Calculated properties

HSE06 ΔSCF on r²SCAN+rVV10 geometries run on amorphous SiO2 surface at a coverage of 4.1 Si-CH3 groups per nm², C atom (in a molecule with no bond to the surface; bonded to H and 2 C; one of 5 alike) of intact adsorbed aniline, surface concentration Γ = 0.69 nm⁻² (remark: its lab check passed, but had no case like this; one small patch, and a learned potential made the glass) finished: core-level C 1s binding energy (from the vacuum level of the adsorbate-free surface, calibrated to one measured line) = 288.75 eV